First-principles data

β-gallium(III) oxide, Au_Ga defect, charge -1, spin 1/2, on the Ga site with 6 O at a mean 2.00 Å, about C1 symmetry, nucleus: O with 3 Ga at 1.85 to 2.05 Å and 1 Au at 2.25 Å, 2.25 Å from the atom with the most spin | HSE | isotropic hyperfine parameter a for ¹⁷O: -62.3 MHz | axial component of the ¹⁷O hyperfine tensor, (A∥ − A_iso)/2: -15.4 MHz | ¹⁷O quadrupole coupling constant: -2.57 MHz | quadrupole asymmetry parameter: 0.37 | spin density integrated over the atom's Voronoi cell: 0.091 electrons | s-projected spin magnetization within the atom's PAW sphere: 0.007 electrons
Ta3N5 (tantalum(V) nitride) (Cmcm), Au_Ta defect, on the 8f site with 6 N neighbours at a mean 2.09 Å | DD-RSH-CAM (remark: a further charge may be stable) | max. stable charge state q: 0.00 e | lowest stable charge state: -4 e
4H-silicon carbide, Hg_Si defect, 4H polytype, charge -1, spin 1/2, on the hexagonal site of Si, about C1 symmetry, nucleus: Si with 4 C at 1.85 to 1.89 Å, 1.85 Å from the atom with the most spin | HSE | spin density integrated over the atom's Voronoi cell: 0.010 electrons | s-projected spin magnetization within the atom's PAW sphere: -0.003 electrons | local p-channel spin population (PAW-sphere projection): -0.004 electrons | atomic d spin population ρ_d (PAW sphere): 0.011 electrons
the gas-phase ligand exchange Rh(C2H5)2Cl + Zn(C2H5)2 → Rh(C2H5)3 + Zn(C2H5)Cl | ωB97X-D3(BJ) | ΔS_r(T = 298 K, P = 1 bar): -10.8 J/(mol K) | ZPE contribution to the enthalpy of reaction: 0.6 kJ mol⁻¹
an extra Ar atom in amorphous TaN, in one cell, at the most stable site, with nearby atoms N 2.54, N 2.68, Ta 2.75, Ta 2.76, N 2.81, Ta 2.83, N 2.84, N 2.85, Ta 2.86, N 2.91, Ta 3.25, Ta 3.26, Ta 3.37, Ta 3.45, Ta 3.48 Å away, without zero-point energy | PBEsol on rescaled r2SCAN geometries (remark: not checked against measurements; a learned potential made the glass) | lowest solution energy per atom vs. Ar gas: 3.02 eV
Ba,Mo-codoped polar orthorhombic HfO2 (Pca2₁) with 6.25% Ba and 6.25% Mo on the cation sites, stress-free, one quasi-random Hf28Ba2Mo2O64 cell, uniform polarization reversal with oxygen crossing the cation planes, through Pbcm | LDA (remark: the same calculation in r2SCAN+rVV10 missed its lab check; real films switch at far lower fields) | intrinsic E_c from the steepest slope of the path (forward): 16.2 MV/cm | intrinsic switching field from the maximum slope of the energy path, backward: 15.7 MV/cm
inward transport of B at the Al-terminated γ-TiAl(110) surface, indices of the four-atom cell, 1.5 B atoms/nm², from its most stable site up to 2.15 Å deep to that 2.15 to 5 Å deep | BEEF-vdW + harmonic transition-state theory on rescaled rev-vdW-DF2 geometries and vibrations (remark: not checked against measurements; a whole plane shifted sideways, so it may depend on the slab's size) | lg(k/s⁻¹) at 200 °C: -10.2 | lg(k/s⁻¹) at 300 °C: -6.1 | lg(k/s⁻¹) at 400 °C: -3.2
amorphous SiO2 surface with OH at an areal density of 4.1 nm⁻², surface O atom (bonded to Si, and to Nb of the adsorbate; level with the adsorbate-free surface's top heavy atom; one of 2 alike) beside the adsorbed product of the step O-H* + O-NbCl4* → (O)2NbCl3* + HCl (earlier: NbCl5 binds at O-H and loses Cl as HCl), coverage 0.69 per nm² | r2SCAN+rVV10 (remark: one small patch, and a learned potential made the glass; the surface is metastable, as it has a lower form; the product may have lower forms) | O–Si bond length: 1.62 Å | r(O_surf–Nb_ads): 1.89 Å
P21/c monoclinic HfO2 in which S occupies 6.25% of the anion sites, stress-free, Hf32O60S4 cell | r²SCAN | ⟨ε^S⟩, static relative permittivity: 20.0 | ε_min^S (static, smallest principal value): 17.1 | intermediate principal static dielectric constant at constant strain: 20.6 | highest principal component of the static clamped-strain permittivity: 22.3
2H-WSe2 (P63/mmc) with S on 6.25% of the Se sites (2.0×10²¹ cm⁻³), bulk layered crystal, periodic array of neutral dopants, at the undoped r2SCAN+rVV10 lattice, no spin-orbit coupling | HSE06 on r2SCAN+rVV10 geometries (remark: not checked against measurements) | CB velocity ratio (doped/undoped, corrected for zone folding, at the E_F expected for 1 e⁻ per dopant): 0.98 | fraction of spectral weight remaining in the unfolded conduction band at the one-electron-per-dopant filling level: 94 % | S character of the CB (at E_F for 1 e⁻ per dopant): 1.6 % | projection of the pristine host conduction band onto the atom the dopant replaces, at the Fermi energy assuming one electron per dopant: 2.3 %
Zn substituting for Al at the (211) twin boundary in θ-CuAl2, one solute atom per 0.74 nm² | GGA-PBEsol (remark: not checked against measurements) | lowest segregation energy, referenced to a substitutional site in bulk CuAl2 (negative values favour segregation): -0.22 eV
substitutional Cl on the O site in amorphous Ga-Zn-O (Ga:Zn = 1:5), at an O site originally bonded to Ga at 1.80 Å, Ga at 1.82 Å, Zn at 1.96 Å | HSE (remark: a learned potential made the glass; not checked against measurements; one site in one model; includes a lasting rearrangement of the glass) | Fermi level, counted upwards from the conduction band minimum, at which the ion takes two electrons and parts into a neutral O vacancy and a distant ion (charge +1): 0.47 eV